Simulation summary

At the r²SCAN level, Ca2MgCdZr2Ti2O12 [P42, No. 77] shows a misfit strain for the best symmetry-preserving match to Si(001) of 0.6 %, a minimal coincident interface area (MCIA) with Si(001) at 2% tolerance of 59 Å², an epitaxial strain on Si(001) (best simple symmetry-preserving lattice match) of 0.6 % and a misfit strain for the best simple lattice match to Si(001) of 0.6 %.